- a shorted capacitor of wurtzite Al0.67Sc0.33N (0001) between Co-ended CoAl(001) electrodes, 8 cation planes thick, ordered alloy with zigzag chains of the rarer cation, CsCl-type CoAl strained to fit the film, abrupt single-domain model, at the interface that the polarization points toward: r2SCAN+rVV10 (remark: not checked against measurements) density of atomic contacts across the interface between film-side N and electrode-side Co 10.9 per nm², minimum distance between N in the film and Co in the electrode 2.07 angstrom, mean contact distance between the film's nitrogen and the electrode's cobalt atoms 2.18 angstrom, density of atomic contacts across the interface between film-side Al and electrode-side Co 22.9 per nm², minimum distance between Al in the film and Co in the electrode 2.26 angstrom, mean contact distance between the film's aluminum and the electrode's cobalt atoms 2.51 angstrom